Crystal & Case & Theory & Remark & Mean Born effective charge Z*$_{aa}$ of K [e] & ⟨Z*$_{bb}$⟩ of K [e] & Average Born effective charge of K along the c axis [e] & Mean Born effective charge Z*$_{aa}$ of Nb [e] & ⟨Z*$_{bb}$⟩ of Nb [e] & Average Born effective charge of Nb along the c axis [e] \\
\hline
perovskite KTaO3 with 2 Nb for Ta in 8 formula units & one quasi-random cell, stress-free, space group Cm, pseudocubic axes a ≤ b ≤ c & PBEsol on r2SCAN+rVV10 geometries & not checked against measurements & 1.15 & 1.15 & 1.15 & 8.62 & 8.62 & 8.32 \\